Simulation summary

According to r2SCAN+rVV10, CuZrF6·4H2O (P21/c, no. 14) has a VB effective density of states at 300 K of 7.2e+20 cm^-3, a valence-band separation E_v1 − E_v2 within the VBM spin channel of 0.00 eV and an energy distance to the opposite-spin VBM of 0.77 eV.

At the r²SCAN level, Ra2CuO6H6 (P21/c, no. 14) shows a VB effective density of states at 300 K of 2.4e+20 cm^-3, a valence-band separation E_v1 − E_v2 within the VBM spin channel of 0.00 eV and an energy distance to the opposite-spin VBM of 0.78 eV.

At the r2SCAN+rVV10 level, Tl2Sc2USe6 (C2/m) shows a VB effective density of states at 300 K of 7.6e+19 cm^-3, a valence-band separation E_v1 − E_v2 within the VBM spin channel of 0.06 eV and an energy distance to the opposite-spin VBM of 0.35 eV.

At the r2SCAN+U level, U2PuO6 (Immm) shows a VB effective density of states at 300 K of 4e+20 cm^-3, a valence-band separation E_v1 − E_v2 within the VBM spin channel of 0.02 eV and an energy distance to the opposite-spin VBM of 2.56 eV.

At the r2SCAN+rVV10 level, CrKGeSe3 (P21/m, no. 11) shows a VB effective density of states at 300 K of 2.5e+19 cm^-3, a valence-band separation E_v1 − E_v2 within the VBM spin channel of 0.70 eV and an energy distance to the opposite-spin VBM of 0.14 eV.

At the r2SCAN+U level, GaFe4Y3O12 (I-42d, no. 122) shows a VB effective density of states at 300 K of 1.6e+20 cm^-3, a valence-band separation E_v1 − E_v2 within the VBM spin channel of 0.00 eV and an energy distance to the opposite-spin VBM of 0.07 eV.

According to r2SCAN+U, RuNi2AgO6 (R3, no. 146) has a VB effective density of states at 300 K of 1.8e+20 cm^-3, a valence-band separation E_v1 − E_v2 within the VBM spin channel of 0.15 eV and an energy distance to the opposite-spin VBM of 0.19 eV.

At the r2SCAN+U level, CoSb(PO4)2 (P-1) shows a VB effective density of states at 300 K of 9.8e+20 cm^-3, a valence-band separation E_v1 − E_v2 within the VBM spin channel of 0.00 eV and an energy distance to the opposite-spin VBM of 0.00 eV.